Computed values

## 2H-AlN, Ir replacing Al, defect charge +2, conc. 1E20 cm-3, w/o free-carrier scattering, directional avg.
HSE06 (partly with r2SCAN force constants) + T-matrix and Boltzmann transport results
remark: the same calculation in r2SCAN missed its lab check on dopants that give free carriers; from a small supercell, whose images affect the defect strongly
lattice thermal conductivity κ_L at 300 K in the mass-only approximation for defect scattering: 120 W/(m K)

## 4H-SiC, Ti replacing C, 4H phase, 1×10²⁰ cm⁻³ of off-center Ti_C(h) in the +2 charge state, akin to a vacancy-interstitial complex, without electron-phonon scattering, orientationally averaged
r2SCAN + T-matrix and Boltzmann transport results
remark: this method missed its lab check on dopants that give free carriers
lattice thermal conductivity κ_L at 300 K in the mass-only approximation for defect scattering: 265 W/(m K)

## α-Al2O3 in No. 167, Cl replacing O, defects of charge +1, no scattering by free electrons or holes, mean over crystal directions
HSE06 (partly with r2SCAN force constants) + T-matrix and Boltzmann transport results
remark: the same calculation in r2SCAN missed its lab check on dopants that give free carriers; the defect's scattering is probably a little low
lattice contribution to the thermal conductivity at 300 K with 1 × 10¹⁷ defects per cm³: 37.3 W/(m K)
lattice component of the thermal conductivity at 300 K with 1 × 10¹⁸ defects per cm³: 37.3 W/(m K)
300 K lattice thermal conductivity at a defect density of 1E19 cm-3: 36.7 W/(m K)
phonon thermal conductivity at 300 K and a defect density of 1 × 10²⁰ cm⁻³: 32.2 W/(m K)
k_L (300 K, defect conc. 1e21 cm⁻³): 20.3 W/(m K)

## β-Si3N4, Fe replacing Si, 1 × 10^20 defects per cm^3, each with charge -1 and 5 unpaired electrons, no scattering by free carriers, mean over crystal directions
r2SCAN + T-matrix and Boltzmann transport results
remark: this method missed its lab check on dopants that give free carriers; leaves out scattering by the defect's spin or reorientation; this method makes the pure crystal's conductivity far too high
lattice thermal conductivity κ_L at 300 K in the mass-only approximation for defect scattering: 151 W/(m K)

## ZnInGaO4 in R3m, Si on Ga's site, ordered model, charge +1, no free-carrier scattering, averaged over directions
r2SCAN + T-matrix and Boltzmann transport results
remark: this method missed its lab check on dopants that give free carriers; the defect's scattering is probably a little low; the real, disordered material conducts heat much less well
lattice contribution to the thermal conductivity at 300 K with 1 × 10¹⁷ defects per cm³: 24.8 W/(m K)
lattice component of the thermal conductivity at 300 K with 1 × 10¹⁸ defects per cm³: 24.7 W/(m K)
300 K lattice thermal conductivity at a defect density of 1E19 cm-3: 24.6 W/(m K)
phonon thermal conductivity at 300 K and a defect density of 1 × 10²⁰ cm⁻³: 23.4 W/(m K)
k_L (300 K, defect conc. 1e21 cm⁻³): 18.0 W/(m K)

## zinc-blende InAs in F-43m, P on As's site, neutral, 1e20 defects/cm³
HSE06 (partly with r2SCAN force constants) + T-matrix and Boltzmann transport results
remark: the same calculation in r2SCAN missed its lab check
LTC at 300 K with a 20 nm boundary MFP: 3.34 W/(m K)
LTC at 300 K with a 100 nm boundary MFP: 7.63 W/(m K)
LTC at 300 K with a 1000 nm boundary MFP: 16.3 W/(m K)

## C in Fd-3m, Au on C's site, neutral, 3 unpaired electrons, 1e20 defects/cm³
PBEsol (partly with r2SCAN force constants) + T-matrix and Boltzmann transport results
remark: the same calculation in r2SCAN missed its lab check; leaves out scattering by the defect's spin or reorientation; from a small supercell, whose images affect the defect strongly
lattice thermal conductivity κ_L at 300 K in the mass-only approximation for defect scattering: 492 W/(m K)
κ_lat at 300 K with the defect modeled as a pure force-constant perturbation: 887 W/(m K)

## alpha-Ga2O3 in No. 167, P replacing Ga, defect charge +2, conc. 1E20 cm-3, w/o free-carrier scattering, directional avg.
PBEsol (partly with r2SCAN force constants) + T-matrix and Boltzmann transport results
remark: the same calculation in r2SCAN missed its lab check on dopants that give free carriers; the defect's scattering is probably a little low
LTC at 300 K with a 20 nm boundary MFP: 5.27 W/(m K)
LTC at 300 K with a 100 nm boundary MFP: 8.02 W/(m K)
LTC at 300 K with a 1000 nm boundary MFP: 11.8 W/(m K)